First-principles data

At the HSE03 level, rhombohedral Bi2Sb2S3Se3 in R3m (at 3 GPa) shows a calculated minimum direct band gap of 0.379 eV.
According to r²SCAN+rVV10, orthorhombic NbBiPb2O6 in Pmm2 has a volume of 16.6 A^3/atom.
According to r²SCAN+rVV10, BiSbS2I2 in Pmn21 has a calculated minimum direct band gap of 1.915 eV.
At the Tersoff (force field) level, 4H-Ge in P63/mmc (-2.4% biaxial strain in the (0001) plane) shows a lowest q = 0 optical phonon frequency ν_opt (minus sign if imaginary) of 78.50 cm⁻¹.
According to EAM (force field), rhombohedral Cu3Ag2 in R-3m (+3.38% shear strain between [1-100] and [0001]) has a total energy per atom referenced to zero strain of 1.548 meV/atom and a shear component of the stress tensor of 0.998 GPa.
At the PW91 level, rhombohedral B2NP in R3m (+3% biaxial strain in the (0001) plane) shows a calculated band gap Eg of 0.74 eV.
According to DFT-PBEsol, orthorhombic NbZrHf2O8 in Pmm2 (+2% biaxial strain in the (001) plane) has a volume of 11.1 A^3/atom.
At the hybrid DFT (HSE06) level, trigonal GaIn3Te2Se2 in P3m1 (+1% biaxial strain in the (0001) plane) shows a calculated band gap Eg of 0.68 eV.